First-principles data

- C18H10F3NO6S4 (space group P-1), under an applied pressure of 2 GPa: rVV10 calculated smallest direct gap 0.915 eV
- C9H8BrNS (space group P-1): HSE06+D3(BJ) (remark: doubtful: it includes the strain energy of another functional's geometry) ΔEf 0.03 eV per atom
- FeNi5 (space group P-62m), in the PdNi5 lattice: MS-B86bl calculated band gap 0.00 eV
- InSiO3 (space group P-31m), -1% strain applied along the [1-100] axis: GW (G₀W₀@r²SCAN) calculated band gap 4.17 eV
- Zr3Pt2Si4 (space group C2/m), (010) biaxial strain, ε = +0.75%: r2SCAN spectral reflectance at 589 nm 53.40 %, index of refraction n for 589 nm light 3.401, 589 nm extinction coefficient 3.134, index of refraction n for 193 nm light 1.992, 193 nm extinction coefficient 2.267
- CrRePt6 (space group P4/mmm): PBEsol+SOC magnetic moment per atom 0.51 Bohr magnetons per atom
- Sr2ZnGeN (space group P21/m): PBEsol ΔEf -0.58 eV per atom
- ordered YIn0.5Al0.5N2 (space group C2/m): PBEsol (remark: without LO-TO splitting) highest optical phonon frequency at Γ 597 cm^-1